Computed values

Within B3PW91, AlSnTe3 [P-31m] is found to have a calculated Eg^dir of 1.673 eV.
AsF3 [P63] (at 4 GPa) was studied in HSE06+D3, where its calculated Eg^dir equals 7.274 eV.